compound & case & theory & remark & result \\
\hline
amorphous SiO$_{2}$ with 4.1 Si-CH$_{3}$ groups/nm² & F atom (bonded to Si of the surface) of reacted F2 (split into F (on Si) and CH3F (with CH3 from the slab, with no bond to the surface)), adsorbate coverage of 0.69 per nm² & r²SCAN ΔSCF on r²SCAN+rVV10 geometries & its lab check passed, but had no case like this; one small patch, and a learned potential made the glass; other products may be lower & core-level F 1s binding energy (from the vacuum level of the adsorbate-free surface, calibrated to one measured line) 691.66 eV \\
Si(100)-(2×1):F with F–Si–Si–F dimers & surface F atom (bonded to Si, and to Al of the adsorbate; level with the adsorbate-free surface's top heavy atom) beside reacted AlMe3 (split into C2H6AlF (with F from the slab, on F) and CH3 (on Si)), adsorbate coverage of 0.85 per nm² & PBEsol ΔSCF on r²SCAN+rVV10 geometries & its lab check passed, but had no case like this; other products may be lower & core-level F 1s binding energy (from the vacuum level of the adsorbate-free surface, calibrated to one measured line) 692.78 eV \\
bare Ru(0001) & F atom (bonded to C; one of 3 alike) of intact adsorbed CF3COOH, coverage 0.99 per nm² & r²SCAN ΔSCF on r²SCAN+rVV10 geometries & its lab check passed, but had no case like this & core-level F 1s binding energy (from the Fermi level, calibrated to one measured line) 687.08 eV \\
bare Mo(110) surface & F atom (bonded to 2 Mo of the surface) of the adsorbed product of the step WF5* → WF4* + F* (earlier: WF6 dissociates at its bond to F), adsorbate coverage of 0.89 per nm² & r²SCAN ΔSCF on r²SCAN+rVV10 geometries & its lab check passed, but had no case like this; the product may have lower forms & core-level F 1s binding energy (from the Fermi level, calibrated to one measured line) 684.14 eV \\
hydroxylated ($\bar{1}$11) surface of monoclinic HfO$_{2}$ with 2.3 terminal and 2.3 bridging OH groups per nm² & F atom (in F5Mo; bonded to Mo, and to Hf of the surface; one of 3 alike) of the adsorbed product of the step O-H* + MoF6 → O-MoF5* + HF, adsorbate coverage of 0.76 per nm² & r²SCAN ΔSCF on r²SCAN+rVV10 geometries & its lab check passed, but had no case like this; the product may have lower forms & core-level F 1s binding energy (from the vacuum level of the adsorbate-free surface, calibrated to one measured line) 689.95 eV \\
pristine C54 TiSi$_{2}$(001) & F atom (bonded to C; F-C 1.30 Å) of intact adsorbed hexafluorobutadiene, adsorbate coverage of 0.64 per nm² & PBEsol ΔSCF on r²SCAN+rVV10 geometries & its lab check passed, but had no case like this; the thin slab distorts; the surface is metastable, as it has a lower form; at best metastable, as a reacted form is lower; a charge-transfer final state, so the main line may lie higher & core-level F 1s binding energy (from the Fermi level, calibrated to one measured line) 688.99 eV \\
Al$_{2}$O$_{3}$ (amorphous, 7.2 surface F per nm²) & F atom (bonded to 3 Al of the surface) of reacted HF (split into F (on Al) and H (on O)), adsorbate coverage of 0.90 per nm² & HSE06 ΔSCF on r²SCAN+rVV10 geometries & its lab check passed, but had no case like this; one small patch, and a learned potential made the glass; the surface is metastable, as it has a lower form; other products may be lower & core-level F 1s binding energy (from the vacuum level of the adsorbate-free surface, calibrated to one measured line) 693.20 eV \\
clean NiSi(010) surface (indexed in Pnma with b as the shortest axis) & F atom (bonded to Mo, and to Si of the surface; one of 2 alike) of intact adsorbed MoF6, adsorbate coverage of 0.89 per nm² & PBEsol ΔSCF on r²SCAN+rVV10 geometries & its lab check passed, but had no case like this; the thin slab distorts; the surface is metastable, as it has a lower form; partly dissociated, with a bond stretched by over 18%; at best metastable, as a reacted form is lower & core-level F 1s binding energy (from the Fermi level, calibrated to one measured line) 686.00 eV \\
ZrO$_{2}$($\bar{1}$11) (monoclinic, clean surface) & F atom (bonded to Zr of the surface; one of 2 alike) of reacted NF3 (split into NO (with O from the slab, with no bond to the surface) and 3 × F (on Zr)), adsorbate coverage of 0.75 per nm² & r²SCAN ΔSCF on r²SCAN+rVV10 geometries & its lab check passed, but had no case like this; other products may be lower & core-level F 1s binding energy (from the vacuum level of the adsorbate-free surface, calibrated to one measured line) 689.33 eV \\
bare, unpassivated (110) RuAl & F atom (in F3Si; bonded to Si, and to Ru of the surface) of reacted SiF4 (split into F3Si (on Ru) and F (on Al and Ru)), adsorbate coverage of 1.00 per nm² & RPBE ΔSCF on r²SCAN+rVV10 geometries & its lab check passed, but had no case like this; other products may be lower & core-level F 1s binding energy (from the Fermi level, calibrated to one measured line) 685.14 eV \\
bare, unpassivated (100) TiN & F atom (bonded to Mo, and to Ti of the surface; one of 4 alike) of intact adsorbed MoF6, adsorbate coverage of 0.86 per nm² & r²SCAN ΔSCF on r²SCAN+rVV10 geometries & its lab check passed, but had no case like this & core-level F 1s binding energy (from the Fermi level, calibrated to one measured line) 684.42 eV \\
bare Cu(111) & F atom (bonded to C; one of 3 alike) of intact adsorbed CF3, coverage 1.14 per nm² & PBEsol ΔSCF on r²SCAN+rVV10 geometries & its lab check passed, but had no case like this & core-level F 1s binding energy (from the Fermi level, calibrated to one measured line) 685.88 eV \\
bare amorphous InGaZnO4 & F atom (bonded to Mo, and to Ga of the surface) of intact adsorbed MoF6, coverage 0.86 per nm² & PBEsol ΔSCF on r²SCAN+rVV10 geometries & its lab check passed, but had no case like this; one small patch, and a learned potential made the glass; partly dissociated, with a bond stretched by over 18%; a bond of the surface opens & core-level F 1s binding energy (from the vacuum level of the adsorbate-free surface, calibrated to one measured line) 691.22 eV \\
bare cubic TaN(100), distorted & F atom (bonded to Ta of the surface; one of 2 alike) of reacted octafluorocyclobutane (split into C4F6 (on Ta) and 2 × F (on Ta)), coverage 0.65 per nm² & RPBE ΔSCF on r²SCAN+rVV10 geometries & its lab check passed, but had no case like this; the thin slab distorts; the surface is metastable, as it has a lower form; the slab is probably too thin, so it may be 0.4 eV off; other products may be lower & core-level F 1s binding energy (from the Fermi level, calibrated to one measured line) 684.33 eV \\
bare Co(0001) surface & F atom (bonded to 3 Co of the surface; one of 2 alike) of reacted SF6 (split into F4S (on Co) and 2 × F (on Co)), adsorbate coverage of 1.19 per nm² & r²SCAN ΔSCF on r²SCAN+rVV10 geometries & its lab check passed, but had no case like this; other products may be lower & core-level F 1s binding energy (from the Fermi level, calibrated to one measured line) 683.84 eV \\
bare NiAl(110) & F atom (bonded to 2 Al of the surface; one of 2 alike) of reacted XeF2 (split into Xe (with no bond to the surface) and 2 × F (on Al)), coverage 1.08 per nm² & RPBE ΔSCF on r²SCAN+rVV10 geometries & its lab check passed, but had no case like this; other products may be lower & core-level F 1s binding energy (from the Fermi level, calibrated to one measured line) 684.88 eV \\